Simulation summary

crystal	symmetry	case	theory	remark	result
Si₃₂P₄O₇₄ model of phosphosilicate glass with one phosphorus atom per eight silicon atoms	-	reaction Si-O + HF → Si-F + H-O of one molecule with one Si-O bond, for one 1.63 Å Si–O bond chosen for its low-energy transition state, attacked Si coordinated by 4 O, leaving O by 2 Si, Si–O–Si angle 127°	r2SCAN on r2SCAN+rVV10 geometries	the same calculation in r2SCAN+rVV10 missed its lab check on reaction energies; the glass is a bond-switching model	reaction energy (from the free gas and the empty glass, negative if favourable) -0.38 eV
GaAs	F-43m	in compression along [110], other stresses relaxed	r2SCAN	past the first instability in r2SCAN	transverse strain (perpendicular to the load and to [001], at 16% compressive strain) 1.8 %; transverse strain (perpendicular to the load and to [001], at 16.6% compressive strain) 2.4 %; transverse strain (perpendicular to the load and to [001], at 18% compressive strain) 4.0 %
gas-phase DI process e⁻ + SnO(OH) → 2e⁻ + SnO⁺ + OH	-	-	ωB97M-V//ωB97X-D3(BJ)	not checked against measurements	thermochemical threshold energy at 0 K 11.45 eV
Sn₅Li₁₃	No. 164	r2SCAN lattice parameters and atomic positions	PBEsol	-	ballistic conductance per area (across the (0001) plane) 0.213 ×10¹⁵ S/m²; ballistic conductance per area (across the (10-10) plane) 0.332 ×10¹⁵ S/m²; ballistic conductance per area (across the (11-20) plane) 0.329 ×10¹⁵ S/m²; ballistic conductance per area (across the (10-11) plane) 0.323 ×10¹⁵ S/m²
HfO₂ in space group Pca2₁ (No. 29)	-	epitaxial constraint: polar phase (011), biaxial strain -1%, orientation chosen by lowest energy for this phase	PBEsol	not checked against measurements	calculated band gap 4.39 eV
(2×1)-reconstructed Si(100) surface with one Si–OH and one Si–H per dimer, all Si–OH on the same side of the row	-	Si atom (in Cl2HSi; bonded to H and 2 Cl, and to O of the surface) of reacted SiHCl3 (split into Cl2H2OSi (with OH from the slab, with no bond to the surface) and Cl (on Si)), at a coverage of 0.85/nm²	PBEsol ΔSCF on r2SCAN+rVV10 geometries	its lab check passed, but had no case like this; other products may be lower	core-level Si 2p3/2 binding energy (from the vacuum level of the adsorbate-free surface, calibrated to one measured line) 107.18 eV; core-level Si 2p3/2 binding-energy shift (relative to the substrate's own line) 3.47 eV
gas-phase dissociative ionization e⁻ + WF5(NHMe) → WF5⁺ + NHMe + 2 e⁻	-	-	ωB97M-V//ωB97X-D3(BJ)	not checked against measurements	thermochemical threshold energy at 0 K 12.31 eV
the reaction CHCCC* → CHC* + C2* on Al-terminated Al3Ta(110)	-	-	optB88-vdW//rev-vdW-DF2	the same calculation in rev-vdW-DF2 missed its lab check	activation barrier from the adsorbed reactant 1.70 eV
O-transfer step from adsorbed CH₃O to the Ru(0001) surface, CH₃O* → CH₃* + O*	-	-	optB88-vdW//rev-vdW-DF2	not checked against measurements	reaction energy (each species adsorbed separately) -0.88 eV
initially bare NiAl(110), after adsorbing 1.1 S per nm²	-	reaction 1/2 S2(g) → S(surface), 0.92 nm² cell	RPBE//r2SCAN+rVV10	r2SCAN+rVV10 missed its lab check	mean reaction energy (from zero up to this coverage) -1.99 eV
melt-quenched amorphous InGaZnO₄ (quench rate 270 K/ps)	-	O atom (bonded to 2 In and 1 Ga at 1.83 to 2.24 Å), quenched sample no. 2, free of defects	LAK on r2SCAN geometries	such values missed their lab check; a learned potential made the glass	quadrupole coupling C_Q of ¹⁷O 4.54 MHz
amorphous Si₃N₄ with 4.3×10¹⁴ cm⁻² NH₂ and 4.3×10¹⁴ cm⁻² NH	-	reaction C2F3O2* + H* → CF3COOH at a full inhibitor layer of CF3COOH (bound by CF3COOH + NH2* → C2O2F3* + NH3; 3.4 per nm²), simulation cell cross-section 1.16 nm²	transition-state theory on HSE06-D3(BJ)//r2SCAN+rVV10	r2SCAN+rVV10 missed its lab check on layers' densities and losses; its edge-sharing tetrahedra may be unusually reactive; no saddle was found; one patch of a glass that a learned potential made; the loss may only thin the layer; the slab has a lower form; with estimated vibrations	log10 of the net rate per site in s⁻¹, ignoring competing reactions (150 °C) -25.7; log10 of the net rate per site in s⁻¹, ignoring competing reactions (250 °C) -17.4; log10 of the net rate per site in s⁻¹, ignoring competing reactions (350 °C) -11.8; log10 of the net rate per site in s⁻¹, ignoring competing reactions (450 °C) -7.7